DFT results

Q: What does harmonic transition-state theory on r2SCAN+rVV10//rev-vdW-DF2 give for cleavage of fluorine from surface-bound SiHF, with SiH and F both staying adsorbed, on C54-TiSi2(111) terminated by silicon (remark: the same calculation in rev-vdW-DF2 missed its lab check on barriers; the surface itself rearranges)?
A: The log10 k_f(200 °C) in s⁻¹ is 2.5, the log10 k_f(300 °C) in s⁻¹ is 4.2, the log10 k_f(400 °C) in s⁻¹ is 5.4 and the log₁₀(k_−1/s⁻¹), reverse step, per site with θ = 1 for each reacting adsorbate, T = 300 °C is 7.9.

Task: estimate the r2SCAN+rVV10 result for an adsorbed O adatom on a free-standing single puckered layer of SnSe (remark: the same atoms are lower as another defect; depends on the cell's size; not checked against measurements).
Answer: E^f[D^0] with O2(g) as the reservoir -0.88 eV

Task: estimate the HSE06 on r2SCAN geometries result for an O atom (bonded to 1 In and 2 Ga at 1.91 to 2.28 Å) in am-InGaZnO4 (defect-free, quenched sample 8) (remark: such values missed their lab check; a learned potential made the glass).
Answer: oxygen-17 quadrupolar coupling C_Q -4.42 MHz

Q: What does RPBE//rev-vdW-DF2 give for CH2C(OH)CHCO_ads on nickel (111) (remark: the same calculation in rev-vdW-DF2 missed its lab check on binding energies)?
A: The ΔG of adsorption at 200 °C and a pressure of 10 Pa, harmonic adsorbate model is 0.69 eV, the ΔG of adsorption at 300 °C and a pressure of 10 Pa, harmonic adsorbate model is 1.00 eV and the ΔG of adsorption at 400 °C and a pressure of 10 Pa, harmonic adsorbate model is 1.30 eV.

Task: estimate the r2SCAN result for substitutional Ru on Al sites at the (101)[010] symmetric tilt grain boundary of θ-phase CuAl2 (most stable site, one solute atom per 0.92 nm²) (remark: a lower structure of the clean boundary exists).
Answer: shortest Ru–Al interatomic distance involving the solute 2.41 Å, shortest Ru–Cu interatomic distance involving the solute 2.57 Å, Bader charge of the ruthenium solute -2.84 e and Ru solute Voronoi volume 13.7 Å^3

Task: estimate the transition-state theory on optB88-vdW//r2SCAN+rVV10 result for the reaction O-H* + MoCp2H2 → O-MoH(C5H5)2* + H2 (MoCp2H2 = bis(cyclopentadienyl)dihydridomolybdenum) on amorphous WO3 with 4.1 OH per nm² (a model of tungsten's native oxide) (1.46 nm² cell, gas at 10 Pa) (remark: r2SCAN+rVV10 missed its lab check on sticking probabilities; an upper limit; from a constrained structure, not a true saddle; its electronic state is in doubt; one patch of a glass that a learned potential made; with estimated vibrations).
Answer: log10 of the net rate per site in s⁻¹ at 150 °C, ignoring competing reactions -15.9, log10 of the net rate per site in s⁻¹ at 250 °C, ignoring competing reactions -11.1, log10 of the net rate per site in s⁻¹ at 350 °C, ignoring competing reactions -9.4 and log10 of the net rate per site in s⁻¹ at 450 °C, ignoring competing reactions -8.3

Q: What does HSE06 on r2SCAN+rVV10 geometries give for Mg-substituted wurtzite ZnO (33.3% cation-site substitution) ((0001) film at -3% biaxial strain, one quasi-random Zn32Mg16O48 cell, lowest unconstrained path found for polarization reversal in 48 formula units)?
A: The theoretical band-gap energy (at the transition state) is 3.24 eV.

Task: estimate the HSE06 on r2SCAN geometries result for In2O3 (Ia-3) with F on 2.08% of the O sites (9.5×10²⁰ cm⁻³) (periodic array of neutral dopants, at the undoped r2SCAN lattice, no spin-orbit coupling) (remark: not checked against measurements).
Answer: doped-to-undoped band velocity ratio at the Fermi surface, corrected for supercell band folding 1.01, band-unfolding weight on the Fermi surface 99 %, fluorine admixture in the band at the Fermi energy 0.6 % and projected weight of the undoped band on the atom to be replaced, at the Fermi surface 1.0 %

Q: What does transition-state theory on ωB97M(2)//PBE0-D3(BJ) give for the gas-phase reaction Zr(NMe2)3(NEt2) → ZrH(NMe2)3 + EtN=CHMe (remark: not checked against measurements; the saddle lies below the separated products)?
A: The log10 of the high-pressure-limit rate constant in s⁻¹ at 200 °C is -4.5, the log10 of the high-pressure-limit rate constant in s⁻¹ at 300 °C is -1.5 and the log10 of the high-pressure-limit rate constant in s⁻¹ at 400 °C is 0.7.

Q: What does ωB97M(2)//PBE0-D3(BJ) give for the gas-phase reaction GeMe3(CH2tBu) → GeMe3 + CH2tBu?
A: The bond-breaking enthalpy at 298 K is 330.3 kJ mol⁻¹.

Q: What does r2SCAN give for an O atom (bonded to 2 In and 2 Zn at 1.96 to 2.22 Å) in amorphous In-Ga-Zn oxide (In:Ga:Zn = 2:1:1) (defect-free, quenched sample 1) (remark: such values missed their lab check; a learned potential made the glass)?
A: The oxygen-17 quadrupolar coupling C_Q is -3.09 MHz and the asymmetry parameter η of the electric field gradient tensor is 0.34.

Q: What does HSE06 ΔSCF on r2SCAN geometries give for a metal with a share of the trapped electrons at an O vacancy holding one H (charge -1; with two electrons trapped on metals) in amorphous In-Ga-Zn-O (In:Ga:Zn = 1:3:2) (remark: not checked against measurements; a learned potential made the glass; without the cell's charged background, about 0.2 eV higher per unit of positive charge; some sites may ionize in a larger cell; some sites include a lasting rearrangement of the glass; most sites are probably less stable than at charge +1)?
A: The mean In 3d core-level binding-energy shift over 10 In sites (relative to the In mean in the defect-free film) is -0.54 eV, the lowest In 3d binding energy shift among 10 In sites with respect to the In average in the defect-free film is -1.10 eV, the In 3d core-level shift (CLS) from the mean In 3d BE of the defect-free film, maximum across the 10 sites that are In is -0.20 eV, the In 3d core-level shift (CLS) averaged over the 3 sites with 3 O as bonded neighbours and referenced to the mean In binding energy in the defect-free film is -0.54 eV and the In 3d core-level shift (CLS) averaged over the 7 sites with 4 O as bonded neighbours and referenced to the mean In binding energy in the defect-free film is -0.54 eV.